DFT results

According to rev-vdW-DF2, In in place of one N atom in the top plane of the N-terminated ε-TaN(10-11) surface (In relaxes off the site) (remark: this method missed its lab check on pure metals; metastable, as the impurity lies lower away from the site; reference state: metastable, as a structure with a displaced host atom lies over 1 eV lower) has a segregation energy (from the like site 4.8 Å deep, negative if this site is favored) of -8.96 eV.
At the PBEsol on r2SCAN geometries level, Os substituting for Pt at the (111) coherent twin boundary in platinum (Fm-3m) (remark: not checked against measurements; the reference site may not be converged) shows a segregation energy (on the site nearest the fault plane, negative if bound) of -0.030 eV.
At the PBEsol on r2SCAN geometries level, Ru substituting for Ti at the unstable stacking fault for 1/3[-12-10] slip on (10-10) in titanium (P6₃/mmc) (remark: not checked against measurements; a lower structure may be missing) shows a segregation energy (on the site nearest the fault plane, negative if bound) of -0.335 eV and a segregation energy (on the lowest site near the fault, negative if bound) of -0.549 eV.